Computed values

When an M-phase (P21/c) Hf0.5Zr0.5O2 (100) film with 6 layers of metal ions and vacuum on both sides (Hf and Zr in alternate planes, bare) is calculated with r2SCAN+rVV10 (remark: not checked against measurements), the surface stress fxx (x along the 5.21 Å cell edge, tensile > 0) is 0.75 N/m, the surface stress in the in-plane direction orthogonal to the 5.21 Å edge of the surface cell (positive values tensile) is -0.53 N/m and the surface shear stress magnitude along the 5.21 Å cell vector is 0.00 N/m.
When an unsupported 6-cation-layer HfO2 (001) slab cleaved from the antipolar Pbca phase (indexed on a 10.0 × 5.2 × 5.0 Å cell, with 5 H2O taken up on each face per 52 Å² cell) is calculated with r2SCAN+rVV10 (remark: not checked against measurements), the surface stress fxx (x along the 5.21 Å cell edge, tensile > 0) is -0.94 N/m, the surface stress in the in-plane direction orthogonal to the 5.21 Å edge of the surface cell (positive values tensile) is 0.45 N/m and the surface shear stress magnitude along the 5.21 Å cell vector is 0.57 N/m.